Simulation summary

We ran r2SCAN+rVV10 on SrZr(BO3)2 [R-3] and found that its density is 4.06 g/cm³, its energy above competing phases is 6 meV/atom and its cohesive energy is 6.94 eV/atom.
When trirutile LiFe2F6 [No. 102] is calculated with r2SCAN+U, the density is 3.82 g/cm³ and the energy above competing phases is -6 meV/atom.
We ran r2SCAN+rVV10 on CdSb-type zinc monoarsenide and found that its density is 6.08 g/cm³, its energy above competing phases is 7 meV/atom and its cohesive energy is 2.56 eV/atom.
When Ga1 Pd1 Y1 [No. 62] is calculated with DFT-r2SCAN, the density is 7.49 g/cm³, the energy above competing phases is -44 meV/atom, the cohesive energy is 4.63 eV/atom and the states at Fermi level is 0.56 per eV per atom.
When 2H-silver aluminate is calculated with DFT-r2SCAN, the density is 6.29 g/cm³, the energy above competing phases is -59 meV/atom and the cohesive energy is 5.22 eV/atom.
We ran DFT-r2SCAN on K1 O3 Pd2 [No. 166] and found that its density is 5.00 g/cm³, its energy above competing phases is -48 meV/atom and its cohesive energy is 3.85 eV/atom.
When CaY4Ge3O13 [P63] is calculated with DFT-r2SCAN, the density is 4.98 g/cm³, the energy above competing phases is 24 meV/atom and the cohesive energy is 6.21 eV/atom.
When CsMo6Se7 [R-3] is calculated with DFT-r2SCAN, the density is 6.09 g/cm³, the energy above competing phases is 8 meV/atom, the cohesive energy is 4.48 eV/atom and the states at Fermi level is 0.38 per eV per atom. In experiments on CsMo6Se7 (R-3), the density is 6.33 g/cm³ (X-ray density from lattice parameters).
We ran r2SCAN+rVV10 on Cd2ZnSe2S [Imm2] and found that its density is 5.30 g/cm³, its energy above competing phases is 36 meV/atom and its cohesive energy is 2.91 eV/atom.
We ran DFT-r2SCAN on Y5Ni2Sb [I4/mcm] and found that its density is 5.81 g/cm³, its energy above competing phases is 16 meV/atom, its cohesive energy is 4.61 eV/atom and its states at Fermi level is 0.81 per eV per atom.
When Bi1 Ge2 Sr5 [No. 140] is calculated with DFT-r2SCAN, the density is 4.79 g/cm³, the energy above competing phases is -10 meV/atom, the cohesive energy is 3.21 eV/atom and the states at Fermi level is 0.04 per eV per atom.
When Ce3 O14 Th4 [No. 12] is calculated with DFT-r2SCAN, the density is 8.80 g/cm³, the energy above competing phases is 8 meV/atom and the cohesive energy is 7.58 eV/atom.
We ran DFT-PBEsol on γ-TiCu and found that its density is 6.69 g/cm³, its energy above competing phases is -13 meV/atom and its states at Fermi level is 0.61 per eV per atom. In experiments on TiCu (amorphous), the density is 6.25 g/cm³.
We ran DFT-r2SCAN on Pd1 Sc1 Zn1 [No. 62] and found that its density is 7.05 g/cm³, its energy above competing phases is 16 meV/atom, its cohesive energy is 3.92 eV/atom and its states at Fermi level is 0.41 per eV per atom.
When Mg2 Sc1 Sn1 [No. 123] is calculated with DFT-r2SCAN, the density is 4.07 g/cm³, the energy above competing phases is -6 meV/atom, the cohesive energy is 3.08 eV/atom and the states at Fermi level is 0.35 per eV per atom.
When Ge2 Li1 Sr1 [No. 62] is calculated with DFT-r2SCAN, the density is 4.32 g/cm³, the energy above competing phases is -47 meV/atom, the cohesive energy is 3.39 eV/atom and the states at Fermi level is 0.25 per eV per atom.
When Ra4MnTiO8 [Cmmm] is calculated with r2SCAN+U, the density is 8.41 g/cm³ and the energy above competing phases is 50 meV/atom.
When X2-lutetium oxyorthosilicate [No. 15] is calculated with DFT-r2SCAN, the density is 7.42 g/cm³, the energy above competing phases is -10 meV/atom and the cohesive energy is 7.06 eV/atom. Experiment gives it a density of 7.4 g/cm³ (298 K, Ce-activated).
When L12 NbRu3 [No. 221] is calculated with DFT-PBEsol, the density is 11.51 g/cm³, the energy above competing phases is 39 meV/atom and the states at Fermi level is 1.07 per eV per atom.
We ran r2SCAN+rVV10 on BaCdSe2 [Pnma] and found that its density is 5.73 g/cm³, its energy above competing phases is 22 meV/atom and its cohesive energy is 3.80 eV/atom.
When Ag1 In1 S1 Te1 [No. 24] is calculated with DFT-r2SCAN, the density is 5.48 g/cm³, the energy above competing phases is 31 meV/atom and the cohesive energy is 3.07 eV/atom.
We ran DFT-r2SCAN on Ge2 O6 Ti1 [No. 15] and found that its density is 4.15 g/cm³, its energy above competing phases is 51 meV/atom and its cohesive energy is 5.55 eV/atom.
When Cu4 Hf1 Te4 [No. 121] is calculated with r2SCAN+rVV10, the density is 7.18 g/cm³, the energy above competing phases is 51 meV/atom and the cohesive energy is 4.02 eV/atom.
When γ-Fe2WO6 is calculated with r2SCAN+U, the density is 6.82 g/cm³ and the energy above competing phases is 10 meV/atom.